Simulation summary

We ran DFT-PBE on PbTiO2Se (P4/mmm, #123) and found that its formation energy is -1.57 eV per atom.